compound	case	functional	remark	atoms-in-molecules (AIM) charge on Mg in the ground state [e]	QTAIM charge of Mg in the presence of the core hole, including the hole's charge [e]	difference between the highest and lowest initial-state Mg 2p3/2 shifts of like atoms [eV]
bare, unpassivated (100) MgO	surface Mg atom (bonded to 5 O, and to Cl of the adsorbate; 0.1 Å above the adsorbate-free surface's top heavy atom; one of 3 alike) beside intact adsorbed BCl3, adsorbed at an areal density of 0.71/nm²	r2SCAN on r2SCAN+rVV10 geometries	a bond of the surface opens	1.68	2.26	0.25